| Compound | Space group | Case | Theory | Result |
|---|---|---|---|---|
| KTiCd5 | P-1 | - | DFT-r2SCAN | formation energy -0.07 eV per atom |
| Ba2NbMoO6 | Pm-3m, cubic | - | DFT-r2SCAN | atomic volume 13.7 Å³/atom |
| Na2Sn2Se3 | Cc, monoclinic | - | rev-vdW-DF2 | formation energy -0.71 eV per atom |
| Lu2In3P5 | P3m1, trigonal | - | r2SCAN+rVV10 | atomic volume 23.5 Å³/atom |
| CsAg | Pm-3m, cubic | - | the RPA on the volume (on r2SCAN's orbitals) | volume in the random-phase approximation 42.50 Å³/atom |
| Si2O3F2 | P6mm | - | DFT-HSE06 | calculated Eg 7.54 eV |
| BaAgAs | P63/mmc, hexagonal | - | DFT-HSE06 | calculated Eg 0.69 eV |
| K3Ta2TcO8F | P4/mmm, tetragonal | - | DFT-r2SCAN | elastic shear modulus 106 GPa; Young's modulus 261 GPa |
| AgBi2GaO5 | P-1 | - | r2SCAN+rVV10 | magnetic moment 0.00 μB per atom |
| TlIn5S8 | C2/m | - | DFT-r2SCAN | elastic shear modulus 18 GPa; Young's modulus 47 GPa |
| Be2PN3 | Cmc21, orthorhombic | - | DFT-r2SCAN | elastic shear modulus 195 GPa; Young's modulus 456 GPa |
| FeBSe3 | Pmn21, orthorhombic | - | r2SCAN+rVV10 | ρ 5.37 g/cm^3; energy above the convex hull of competing phases 200 meV per atom; cohesive energy per atom 3.97 eV per atom |
| K2SrSi4 | P213 | - | DFT-r2SCAN | magnetic moment 0.00 μB per atom |
| Mg3Mn2N4 | C2/c, monoclinic | - | DFT-r2SCAN | formation energy -0.67 eV per atom |
| Bi2Sb2Se3 | R-3m, rhombohedral | (10-17) face | r2SCAN+rVV10 | work function Φ 4.33 eV |
| FeVO3 | P21/c, monoclinic | - | r2SCAN+U | bulk modulus 220 GPa |